DFT results

## CoCu (space group R-3m), +1.5% uniaxial strain along [11-20]
MS2 results
calculated band-gap energy: 0.00 eV

## trigonal Zn6S5Se (space group P3m1), -3% biaxial strain in the (0001) plane, other dimensions held
HSE06@PBE results
calculated band-gap energy: 2.87 eV

## rocksalt magnesium monoxide
HSE06@PBE results
calculated band-gap energy: 6.24 eV
measured: band gap 7.8 eV (magnesia)

## orthorhombic Li5PS4Cl2 (space group Amm2), +0.75% uniaxial strain along [010]
LDA results
calculated band-gap energy: 2.57 eV

## rhombohedral InSbSTe2 (space group R3m)
PBE+D3(BJ) results
remark: doubtful: the gap is so narrow that the bands may be crossed or inverted
calculated band-gap energy: 0.12 eV

## cubic LiMgF3 (space group Pm-3m)
GGA-PBEsol results
calculated band-gap energy: 5.87 eV

## CoPd2Au2Cu (space group Pm), -2% biaxial strain in the (001) plane
GGA-PBE results
calculated band-gap energy: 0.00 eV

## Ba2FeNbO6 (space group P4/mmm), at 7.5 GPa
revTPSS results
calculated band-gap energy: 0.00 eV

## orthorhombic Sn3GeO8 (space group Pmmm)
GGA-PBE results
calculated band-gap energy: 0.79 eV

## tetragonal LuAgS2 (space group I41/amd), +1.6% biaxial strain in the (100) plane
GGA-PBEsol results
calculated band-gap energy: 0.82 eV

## monoclinic Zr3Ti2N5 (space group C2/m)
r2SCAN+rVV10 results
calculated band-gap energy: 0.00 eV

## trigonal Pb2HgSeTe2 (space group P3m1)
GGA-PBEsol results
calculated band-gap energy: 0.55 eV